* GeTe, 2D slab: PBE conduction band minimum below the vacuum level 3.37 eV
* ordered Ga0.75Al0.25P0.75As0.25 (11-20) surface in R3m, 5.8 Å film: SCAN conduction band minimum below the vacuum level 5.05 eV
* MgZn2O3, (010) film, about 15 Å thick ({110} on the underlying cubic axes), with Co for the outermost Zn: PBE conduction band minimum below the vacuum level 4.96 eV
* AlBN2 (11-20) surface in R3m, 7.2 Å film: HSE06@PBE conduction band minimum below the vacuum level 2.39 eV
* TeZn, thin (10-10)-oriented layer, about 11 Å thick, with Se for the outermost Te: HSE06 conduction band minimum below the vacuum level 3.41 eV
* GeSSe in P3m1, 2D slab, 1 layer: LDA (remark: doubtful) conduction band minimum below the vacuum level 5.95 eV
* fergusonite YNbO4 in C2/c, (110) surface, 9.6 Å film: HSE06@PBE conduction band minimum below the vacuum level 1.19 eV
* SiC in P-6m2, (11-20) surface, 9.3 Å film: vdW-DF conduction band minimum below the vacuum level 4.25 eV [measured: SiC (6H, P63mc): electron affinity 3.8 eV]
* SeTe2Zn3 (11-20) surface in P3m1, 6.4 Å film: PBEsol+D3 conduction band minimum below the vacuum level 3.67 eV
* Sb2SeTe2 in R3m, 2D slab, 1 layer: r2SCAN+D4 (remark: doubtful) conduction band minimum below the vacuum level 4.59 eV
* Al3GaN3P (11-20) surface in P3m1, 4.9 Å film: PBE conduction band minimum below the vacuum level 3.73 eV
* CdP2S6Sn in R-3, 2D slab, 3 layers: PBE+D2 conduction band minimum below the vacuum level 4.05 eV
* beta-N4Sn3 (0001) surface, 3.4 Å film: LDA (remark: doubtful: the cells may differ in a second way, such as a distortion that only some of them made, so their differences needn't come from the stated change) conduction band minimum below the vacuum level 4.87 eV
* AlAsGa2Sb2 (100) surface in Imm2, 4.3 Å film: PBE+D3(BJ) conduction band minimum below the vacuum level 4.08 eV
* Au2WS4 in P-42m, sheet, 1 layer: PBE+D3(BJ) conduction band minimum below the vacuum level 3.91 eV
* Au4IN (100) surface in I-4m2, 7.2 Å film: r²SCAN conduction band minimum below the vacuum level 3.69 eV
* vacancy-ordered double perovskite Cl6Cs2Sn (111) surface, 17.9 Å film: LDA conduction band minimum below the vacuum level 4.35 eV
* wurtzite SZn (10-10) surface in P6_3mc, 13.3 Å film: WC conduction band minimum below the vacuum level 4.01 eV [measured: SZn (phase not stated): electron affinity 3.9 eV (300 K)]
* HfO6SiSr2 (110) surface in Fm-3m, 5.5 Å film: HSE06@PBE conduction band minimum below the vacuum level 2.85 eV
* bridgmanite (MgSiO3) in Pnma, (001) surface, 7.1 Å film: PBEsol conduction band minimum below the vacuum level 3.25 eV
* Mg3P2 (111) surface in Pn-3m, 7.0 Å film: r²SCAN conduction band minimum below the vacuum level 2.42 eV
* Al3O6Sc (10-10) surface in P-3m1, 5.4 Å film: PBEsol conduction band minimum below the vacuum level 3.53 eV
* P4Sr3 (010) surface in Fdd2, 12.9 Å film: r²SCAN conduction band minimum below the vacuum level 2.20 eV
* α-F2Pb (010) surface in Pnma, 7.7 Å film: PBE conduction band minimum below the vacuum level 2.39 eV